| Compound | Case | Theory | Remark | ε(+4/0) − E_VBM, a-In2O3 [eV] |
|---|---|---|---|---|
| O-vacancy defect with NH added, near the a-HfO2/a-In2O3 heterointerface | 1.3 Å into the amorphous In2O3 from interface 1 | HISS | one site in one model; the glass itself may hold the carrier; the passivant doesn't stay bonded at the defect; includes a wider rearrangement of the stack; the same calculation in HSE06 missed its lab check | 2.39 |